At the PBEsol on HSE06 geometries level, Cu on the Zn site paired with Li on the Zn site in zinc oxide (ZnO) (q = 0, S = 1, approx. Cs point group) shows a combined contribution of all copper atoms to the net spin magnetisation of 0.79 electrons, a combined contribution of all lithium atoms to the net spin magnetisation of 0.00 electrons, a combined contribution of all oxygen atoms to the net spin magnetisation of 1.06 electrons and a combined contribution of all zinc atoms to the net spin magnetisation of 0.14 electrons.